DFT results

Compound & Case & Functional & Remark & log10[uptake rate on Ru(0001) / uptake rate on SiO$_{2}$] at 150 °C & log10[uptake rate on Ru(0001) / uptake rate on SiO$_{2}$] at 250 °C \\
\hline
pair of bare Ru(0001) and, as its reference, amorphous SiO$_{2}$ with 4.1 OH/nm² & initial uptake of RuO4 after the inhibitor (dimethylamino)trimethylsilane (100 Pa; a full layer wherever it stays), partial pressure of the precursor: 10 Pa & transition-state theory on r²SCAN+rVV10 (no better than guessing on published processes) & this method missed its lab check on sticking probabilities; first steps on ideal surfaces, not a film's selectivity; one patch of a glass that a learned potential made; the slab has a lower form; this approach missed its lab check on selectivity; uptake on Ru(0001) may be too high; uptake on SiO2 may be too high & 13.4 & 11.5 \\